{"formula": "orthorhombic lithium gallium diselenide", "xc": "r2SCAN+rVV10, averaged at 300 K", "mean hole effective mass mh* [m_0]": 0.88}
{"formula": "Ca2DyRuO6", "sg": "C2/m", "xc": "r2SCAN+rVV10, without spin-orbit coupling, averaged at 300 K, over all directions", "mean hole effective mass mh* [m_0]": 4.28}